Simulation summary

Formula  Space group  Case  Theory  Remark  Highest phonon wavenumber at q = 0 (without LO–TO splitting) [cm⁻¹]
CoTi$_{2}$  I4/mmm  -  N12  without LO-TO splitting  334
ScGaF6  R-3  -  PBEsol  without LO-TO splitting  648
AlCd$_{2}$AgTe$_{4}$  I$\bar{4}$2m  biaxial ε$_{∥}$ = +1.5%, (001) plane  r2SCAN  without LO-TO splitting  298
AuBa$_{2}$P  Fm$\bar{3}$m  (111) plane strained biaxially by +1.5%, remaining dimensions unchanged  r2SCAN  without LO-TO splitting  137